First-principles data

## Co9S8 (space group Fm-3m)
r2SCAN results
hydrostatic bulk modulus: 114 GPa

## Ti2ZrPb3O9 (space group Cm, No. 8)
r2SCAN results
mean Bader basin volume (Pb): 20.2 Å³
mean Bader basin volume (Zr): 10.2 Å³
mean Bader basin volume (Ti): 7.2 Å³
mean Bader basin volume (O): 13.0 Å³

## Al4Au3Y2Ge (space group P-4m2, No. 115)
r2SCAN results
absorption of a small sphere in water (400 to 700 nm): 16 μm²/μm³
absorption of a small sphere in water (700 to 1350 nm): 6.2 μm²/μm³

## SnTiMn2O6 (space group R3, No. 146)
HSE06 results
calculated least direct gap: 3.33 eV
calculated band gap with spin-orbit coupling: 3.11 eV

## LiVO8I2 (space group P2_1/c, No. 14)
r2SCAN results
bulk modulus: 45 GPa

## NaNF (space group P21/c)
r2SCAN results
electron density of states mass: 5.3 m_e
effective density of conduction states at 300 K: 3e+20 per cm³
distance to the next conduction band: 0.41 eV
hole mass: 5.3 m_e
hole density of states mass: 9.1 m_e
effective density of valence states at 300 K: 6.9e+20 per cm³

## K2Li2PaSe4 (space group C2/m)
r2SCAN+rVV10 results
gap slope with pressure: -27.0 meV/GPa
calculated gap slope with log volume: 0.87 eV
calculated least direct gap slope with log volume: 0.87 eV
log moment slope with log volume: 0.13
hydrostatic bulk modulus: 32.0 GPa

## Ni7GeP2 (space group I4/mmm, No. 139)
r2SCAN results
electrons per atom (filled shells, Ni 3d): 8.9
band centre from the Fermi level (filled shells, Ni 3d): -2.40 eV
electrons per atom (filled shells, Ge 4s): 1.5
band centre from the Fermi level (filled shells, Ge 4s): -10.16 eV
electrons per atom (filled shells, Ge 4p): 3.2
band centre from the Fermi level (filled shells, Ge 4p): -4.87 eV